Calculated properties

Ga2O3 (amorphous), Ga atom (neighbours O at 1.90, 1.93 and 1.99 Å; H at 1.51 Å; nearest metal Ga at 2.94 Å; 1.51 Å from the defect) at an O vacancy holding one H (charge +1; as H on metal; the missing O was bonded to 3 Ga; nearest metals Ga at 1.6 Å, Ga at 2.8 Å, Ga at 3.0 Å, Ga at 3.1 Å and Ga at 3.3 Å)
functional: r2SCAN
remark: not checked against measurements; a learned potential made the glass; without the cell's charged background, about 0.2 eV higher per unit of positive charge; with the core hole its sign may differ
initial-state gallium 1s core-electron binding energy minus its mean value in the film without defects: 0.44 eV
change in the atom's initial-state Ga 1s binding energy on introducing the defect: 0.17 eV

transition state of the gas-phase ligand exchange Co(acac)2 + SiCl4 → Co(acac)Cl + SiCl3OC(CH3)(CHC(CH3)(O)), quartet path, step 1 of 2; acac: acetylacetonate
functional: ωB97X-D3(BJ)
Co-O bond length (bond that breaks during the reaction): 1.96 Å
MBO(Co–O) for the bond broken during the reaction: 0.76
Si-Cl bond length (bond that breaks during the reaction): 2.07 Å
MBO(Si–Cl) for the bond broken during the reaction: 1.07
separation of the cobalt and chlorine atoms between which the reaction forms a bond: 2.54 Å
cobalt-chlorine bond order from Mayer analysis for the bond that the reaction forms: 0.29

3R-MoS2 (space group R3m), interstitial K
functional: HSE06
remark: a lower state may be missing; this method missed its lab check
upper limit of the stable charge-state range: 1 e
q_min (lowest stable charge state): 0.00 e

cubic diamond (C), nitrogen–boron complex (N_C–B_C), charge -1, Cs symmetry, atom: the defect's B, with 1 N and 3 C as neighbours
functional: HSE06 at r2SCAN's lattice
Einstein wavenumber ν̃_E in the stiffest direction with the remaining atoms held fixed: 1033 cm⁻¹

baddeleyite-type HfO2, tungsten–silicon complex (W_Hf–Si_Hf), net spin 1 μB at charge -1 and 2 μB at charge -2, in a metastable form at charge -1
functional: HSE06 + one-dimensional multiphonon theory
remark: may be a broken-symmetry spin state; the carrier changes its orbital on the way; from an extrapolated curve; other routes probably dominate; such values missed their lab check badly, and real capture can be far faster
electron capture cross section by direct multiphonon emission at 300 K for the defect in charge state -1: 2.2e-19 cm²
electron capture cross section by direct multiphonon emission at 150 K for the defect in charge state -1: 3.1e-20 cm²
electron capture cross section by direct multiphonon emission at 450 K for the defect in charge state -1: 5.3e-19 cm²
direct multiphonon electron capture coefficient at 300 K for the defect in charge state -1: 2e-12 cm³/s
E_a of the electron capture cross section around 300 K, defect initially in charge state -1: 0.06 eV

reaction Co(iPr-dad)2* → Co(iPr-dad)* + iPr-dad* on Co/Si-terminated CoSi(100) precovered with 15.4 Si per nm², 1.56 nm² cell, iPr-dad: 1,4-diisopropyl-1,4-diazabutadiene
functional: harmonic transition-state theory on RPBE//rev-vdW-DF2
remark: the barrier may be far too high, as the path may not begin at the reactant's lowest pose; the surface itself rearranges; the layer is metastable; only an estimate, as no saddle converged
log10 of the reactive uptake coefficient per gas-surface collision at T = 300 °C: -20.3

GaInO4Zn (space group R3m, rhombohedral), substitutional arsenic impurity at the oxygen site, ordered model, (1 Ga + 3 Zn)-coordinated O site, neutral, 1 unpaired electron, 1e20 defects/cm³
functional: PBEsol (partly with r2SCAN force constants) + T-matrix and Boltzmann transport
remark: the same calculation in r2SCAN missed its lab check; leaves out scattering by the defect's spin or reorientation; the real, disordered material conducts heat much less well
mode-averaged phonon scattering rate at 0.5 THz due solely to defect-induced mass disorder: 0.0047 ns⁻¹
mode-averaged phonon scattering rate at 1 THz due solely to defect-induced mass disorder: 0.082 ns⁻¹
mode-averaged phonon scattering rate at 1.5 THz due solely to defect-induced mass disorder: 0.50 ns⁻¹
mode-averaged phonon scattering rate at 2 THz due solely to defect-induced mass disorder: 2.3 ns⁻¹
mode-averaged phonon scattering rate at 3 THz due solely to defect-induced mass disorder: 17 ns⁻¹
mode-averaged phonon scattering rate at 4 THz due solely to defect-induced mass disorder: 21 ns⁻¹

Zn replacing Cu at the (112)[1-10] STGB in θ-CuAl2, most stable site, one solute atom per 0.83 nm²
functional: r2SCAN
nearest Cu neighbour distance from the Zn solute: 2.44 Å
nearest Al neighbour distance from the Zn solute: 2.50 Å
Bader charge of the Zn solute: -0.79 e
site volume of the Zn solute from Voronoi tessellation: 14.7 Å³

diamond cubic Si (space group Fd-3m), As on Si's site next to Se on Si's site, charge 0, spin 1/2, about C3v symmetry, nucleus: Si with 4 Si at 2.36 Å, 4.46 Å from the atom with the most spin, mean of 3 alike
functional: r2SCAN on HSE06 geometries
remark: probably depends on the cell's size
spin-up minus spin-down electron count in the atom's Voronoi cell: 0.002 electrons

Ta_Hf point defect close to the interface of amorphous HfO2 on amorphous SiO2, 0.1 Å into the amorphous HfO2 from interface 2, at a site bonded to 7 O
functional: HSE06
remark: one site in one model; a metastable level; includes a wider rearrangement of the stack; this method missed its lab check
thermodynamic charge-state transition energy (+1/0) measured from the valence band top of amorphous HfO2: 4.36 eV
thermodynamic transition level (+1/0), energy below the conduction band minimum of amorphous HfO2: 1.19 eV
thermodynamic charge-state transition energy (+1/0) measured from the valence band top of amorphous SiO2: 4.83 eV
thermodynamic transition level (+1/0), energy below the conduction band minimum of amorphous SiO2: 2.64 eV
thermodynamic charge-state transition energy (0/-1) measured from the valence band top of amorphous HfO2: 3.96 eV
thermodynamic transition level (0/-1), energy below the conduction band minimum of amorphous HfO2: 1.59 eV

Ga vacancy near the interface of Si3N4 on the polar faces of Al0.25Ga0.75N, 3.9 Å into the Al0.25Ga0.75N from interface 2, the N face, (000-1), of Al0.25Ga0.75N against Si3N4, at a site bonded to 4 N, Fermi level at the VBM of Al0.25Ga0.75N, against α-Ga
functional: HISS
remark: one site in one model; the defect moves or rebonds away from this site; not converged with the cell's size; a hybrid's energy for a metal is a doubtful reference; not checked against measurements
E_f (q = -3): 15.27 eV

unpassivated Nb(110) surface, reaction N2H4 → NHNH2* + H* (dissociative adsorption), 1.23 nm² cell
functional: r2SCAN+rVV10
ΔE_ZPE of the intrinsic activation barrier (adsorbed state → TS): -0.17 eV
ZPE correction to the transition state energy, referenced to the separated reactants: -0.11 eV
zero-point energy correction to the adsorption energy before reaction: 0.06 eV
zero-point vibrational energy (ZPVE) correction to the reaction energy of the product relative to the separated reactants: -0.06 eV